HSE06-D3(BJ)//r2SCAN+rVV10 with a ωB97M-V cluster correction run on low-cristobalite SiO2(101) carrying 4.9 single (Q³) SiOH groups per 100 Å², reaction O-Mg(C5H5)* + H2 → O-MgH* + CpH (co-reactant's ligand exchange; following O-H* + MgCp2 → O-Mg(C5H5)* + CpH; the grafted Mg is bonded to one O and one OH of the surface), computational cell spanning 1.63 nm^2 (remark: not checked against measurements) finished: pre-reaction adsorption energy (negative = energetically favorable) = -0.07 eV, energy of reaction ΔE_r (reactants and products both separated) = 1.22 eV, net energy change for adsorption plus surface reaction, starting from separated reactants and excluding product desorption = 0.54 eV, energy change on desorption of the product molecule (adsorbed → gas) = 0.68 eV